First-principles data

At the HSE06 level, Pb incorporated on the Hg sublattice (PbHg) in zinc-blende HgSe (substituted fraction x = 1/16) shows a theoretical widest gap near the Fermi level of 0.509 eV and a theoretical gap between filled and empty levels of 0.509 eV. In the lab, undoped HgSe (F-43m) shows a band gap of 0.0 eV (zero-gap material).
According to PBEsol, BaPdP (#194) has a formation energy of -0.99 eV/atom.
According to MACE-MPA-0 (machine-learned potential), a neutral Co-on-Si antisite in ThCr2Si2-type LaCo2Si2 (I4/mmm) (25-atom cell, from the pure elements) has a formation energy of 2.32 eV.
According to r²SCAN+SOC, P incorporated on the As sublattice (PAs) (next to 3 Ga and 1 In) in ordered In₀.₅Ga₀.₅As (#25) (substituted fraction x = 1/12) has a theoretical widest gap near the Fermi level of 0.283 eV and a theoretical gap between filled and empty levels of 0.283 eV. As measured, In0.5Ga0.5As (alloy, F-43m) has a band gap of 0.72 eV (polycrystal, 300 K, direct, n = 5e16 to 2.5e18 cm-3, photoconductivity).
According to HSE06, pyroxene-type BiGaO₃ has a theoretical widest gap near the Fermi level of 3.109 eV and a theoretical gap between filled and empty levels of 3.109 eV.
At the HSE06 level, the (1 0 0) LaFeSi₃ surface (#107) (slab thickness = 4.1 Å) (remark: doubtful: it includes the strain energy of another functional's geometry) shows a surface energy of 0.71 J/m2.
At the HSE03 level, the neutral I vacancy (VI) (5-fold site) in Rb₂PdI₆ (#87) (36-atom supercell) (remark: doubtful) shows a theoretical widest gap near the Fermi level of 0.598 eV and a theoretical gap between filled and empty levels of 0.598 eV.
At the optB88-vdW level, Mg3YLu3Co2 (Pm) shows a density of states within about 0.4 eV of the Fermi level of 0.868 states/eV per atom.
At the SOGGA level, Mg incorporated on the Cu sublattice (MgCu) in Ca₂CuO₃ (#71) (substituted fraction x = 1/5) (remark: doubtful: it includes the strain energy of another functional's geometry) shows a substitution energy of -2.51 eV.
At the HSE06 level, F incorporated on the O sublattice (FO) (site 2 of 2) in Ba₂CaRuO₆ (#87) (substituted fraction x = 1/18) (remark: not the ground state) shows a density of states within about 0.4 eV of the Fermi level of 0.034 states/eV per atom, a spin polarisation near the Fermi level of 98.32 %, a net spin moment of the cell of 7 μB and a largest spin moment on one atom of 1.684 μB.
At the PBEsol level, RbKAuAs (Ama2) shows a bulk modulus of 21 GPa.
According to LDA, Ca5H5BrCl9 (P1) (far pair) (remark: doubtful: it includes the strain energy of another functional's geometry) has an interaction energy of the pair (negative for attraction) of 0.003 eV.